Computed values

rev-vdW-DF2//r2SCAN+rVV10 run on HCl-treated ZnO(10-10) (wurtzite, bare before treatment, 3.0 molecules adsorbed per nm²), 1.34 nm² supercell finished: shift of the vacuum level from the unmodified surface (against the potential deep in the slab) = 0.36 eV
HSE06 run on Si, tellurium–antimony defect pair (Te_Si–Sb_Si), charge 0, spin 1/2, about C3v symmetry, nucleus: Si with 4 Si at 2.36 Å, 4.48 Å from the atom with the most spin, mean of 3 alike (remark: the cell is far too small for this state) finished: net spin on the atom (in its Voronoi cell) = 0.002 electrons, net s spin on the atom (in its PAW sphere) = 0.002 electrons
DD-PBE0 on HSE06 geometries run on corundum (Al2O3), hydrogen–zirconium defect pair (H_i–Zr_Al), charge +1, spin 1/2, about C1 symmetry, nucleus: Al with 6 O at 1.88 to 1.94 Å and 1 H at 1.95 Å, 1.95 Å from the atom with the most spin (remark: this charge is never the stable one; the isotropic part lacks core polarization) finished: isotropic ²⁷Al hyperfine coupling a = -15.3 MHz, axial ²⁷Al hyperfine coupling b (A∥ = a + 2b) = 0.71 MHz
PBE0-D3(BJ)//ωB97X-D3(BJ) run on gas-phase dissociation La(NMe2)2(OH) → La(NMe2)(OH) + NMe2 (remark: not checked against measurements) finished: bond dissociation energy at 0 K = 3.20 eV
r2SCAN+rVV10//rev-vdW-DF2 run on CF2CCHC(CF2)OH on the Al/Cu-terminated (101) facet of the θ phase of CuAl2 (remark: the same calculation in rev-vdW-DF2 missed its lab check) finished: adsorption energy (negative if bound) = -2.72 eV, formation energy (against H2O(g), CH4(g), HF(g) and H2(g)) = 9.66 eV
HSE06-D3(BJ) on r2SCAN+rVV10 geometries run on a bilayer of HfSSe (S-Hf-Se from the bottom) on GaSe midway between AbbA BcA and AbbA CaB stacking, sites lettered from the bottom, anions in capitals, strained to a common lattice (remark: not checked against measurements) finished: electrostatic potential step (vacuum above minus below) = -53.7 mV
r2SCAN+rVV10 run on nonpolar o-phase (Pbcn) ZrO2 (010) film with 6 layers of metal ions and vacuum on both sides, Miller indices referred to a 5.0 × 5.6 × 5.2 Å cell, 1 H2O adsorbed per 26 Å² surface cell on each side (remark: not checked against measurements; the Pbcn crystal isn't quite a minimum; it may have no barrier to the lower form; sensitive to the arrangement of H; only metastable; the k-mesh can miss a band edge) finished: ionisation energy (mean of both faces) = 7.39 eV, electron affinity (mean of both faces) = 2.58 eV, calculated band gap (counting any surface states) = 4.81 eV
r2SCAN run on amorphous In-Ga-O with In:Ga = 2:1, In atom (neighbours O at 2.06, 2.25, 2.27, 2.43 and 2.48 Å; H at 2.16 Å; nearest metal Ga at 2.99 Å; 1.9 Å from the defect) with the most spin in its sphere at an O vacancy with one H 2.7 Å away (charge 0; as H on metal; the missing O was bonded to 2 In and 2 Ga; the metals nearest to the vacant site are In at 1.9 Å, Ga at 2.1 Å, In at 2.2 Å, Ga at 2.5 Å and Ga at 3.6 Å) (remark: a learned potential made the glass; this form is never the stable one in HSE06) finished: net s spin on the atom (in its PAW sphere) = 0.100 electrons, net p spin on the atom (in its PAW sphere) = 0.060 electrons, net d spin on the atom (in its PAW sphere) = 0.006 electrons